compound & case & method & remark & ΔG_rxn at 25 °C [kJ/mol] \\
\hline
the aqueous reaction HBr + Zn(OH)(SeH)(H2O)2 → ZnBr(OH)(H2O)2 + SeH2 & undissociated molecules at 1 mol/L in pure water, no explicit solvent & DLPNO-CCSD(T)/CBS//B3LYP-D4 plus ωB97M-V/SMD solvation & checked against only a few measurements & -55.0 \\